DFT results

Q: What does DFT-r2SCAN give for C54 TiGe2 (Fddd)?
A: The net magnetic moment μ is 0.00 Bohr magnetons per atom.